First-principles data

[hybrid DFT (HSE06)] CsHgZnSe₂ [Cmme]: calculated band gap = 0.0 eV
[DFT (r2SCAN)] ZnWO4 [I41/a]: calculated band gap = 2.3 eV